With HSE06 with r²SCAN's spin-orbit shift, we obtain for Ca(OH)2/Mo0.5W0.5S2 bilayer a theoretical Eg(Mo0.5W0.5S2) of 2.05 eV and a theoretical Eg(Ca(OH)2) of 5.13 eV.
Calculations on hexagonal Ho(10-10) on top of cubic SrO(100) with r²SCAN+rVV10 yield a minimum distance across the interface d_min of 2.26 Å and a dipole-induced potential shift at the interface of 3.23 eV.
Calculations on Li2Cu3 [P-1] with r2SCAN meta-GGA yield a r²SCAN work of adhesion Wad with MgO(001) of 0.49 J m-2, a MgO(001) interface energy σ_int from r2SCAN DFT of 1.54 J m-2 and a Wad/W_coh on MgO(001) (r2SCAN) of 0.26.
Calculations on cubic Ag(111) on top of hexagonal Li3P(10-10), fit 4 with r²SCAN+rVV10 yield a minimum distance across the interface d_min of 2.50 Å and a dipole-induced potential shift at the interface of 2.33 eV.
With r²SCAN+rVV10 with HSE06 band edges, we obtain for the orthorhombic SiSe2(100)/HfO2(011) (Pbca) interface an Ev(SiSe2) - Ev(HfO2) of 1.13 eV and an Ec(SiSe2) - Ec(HfO2) of -2.23 eV.
Calculations on Al0.1875Ga0.8125N/In0.3125Al0.1875Ga0.5N on GaN(10−10) with HSE06+SOC (remark: this method failed a lab check: barrier for holes) yield an Ev(Al0.1875Ga0.8125N) - Ev(In0.3125Al0.1875Ga0.5N) of -0.298 eV.
Calculations on cubic SrSe(100) on top of tetragonal AlGaAs2(100) [zincblende (110)] with r²SCAN+rVV10 yield a work per unit area to separate the interface into two free surfaces of 0.405 J m-2, a minimum distance across the interface d_min of 2.50 Å and a dipole-induced potential shift at the interface of -1.40 eV.
With r²SCAN+rVV10, we obtain for cubic YNiSb(110) on top of cubic HfO2(110) a work per unit area to separate the interface into two free surfaces of 1.95 J m-2, a minimum distance across the interface d_min of 2.05 Å and a dipole-induced potential shift at the interface of 1.27 eV.
Calculations on the interface of β-Al0.5In0.5GaO3 with β-Ga2O3 grown on β-Al0.5In0.5GaO3(001) with a dielectric-dependent hybrid+SOC yield an Ec(β-Ga2O3) - Ec(β-Al0.5In0.5GaO3) of -0.0885 eV, a theoretical Eg(β-Al0.5In0.5GaO3) of 4.66 eV and a theoretical Eg(β-Ga2O3) of 4.70 eV.
Calculations on Fm-3m MgO(100) on I4/mmm Cs2HgO2(001) with r²SCAN+rVV10 with HSE06 band edges yield an Ev(MgO) - Ev(Cs2HgO2) of -0.424 eV and an Ec(MgO) - Ec(Cs2HgO2) of 2.86 eV.
With r²SCAN+rVV10 with HSE06 band edges, we obtain for the cubic Cu3TaSe4(110)/tetragonal CuGaS2(101) interface an Ev(Cu3TaSe4) - Ev(CuGaS2) of 0.0128 eV and an Ec(Cu3TaSe4) - Ec(CuGaS2) of 0.224 eV.
With r²SCAN with HSE06 band edges, we obtain for a NiGa contact to ZnSe(001) (remark: this method failed a lab check: a barrier's change between two contacts on one III–V crystal; this method failed a lab check: a barrier's change between two nitrides or other such compounds on Si or Ge) an n-type Schottky barrier of 0.904 eV and a p-type Schottky barrier of 1.39 eV.